First-principles data

According to DFT-HSE06, a complex of calcium incorporated on the zirconium sublattice and silicon incorporated on the zirconium sublattice (Ca_Zr–Si_Zr) in baddeleyite (ZrO2) (remark: some electrons of Ca_Zr–Si_Zr(-3) may be the host's own; some electrons of Si_Zr(-2) may be the host's own) has a binding energy (positive if they attract) (Fermi level at the conduction band's bottom) of -0.19 eV.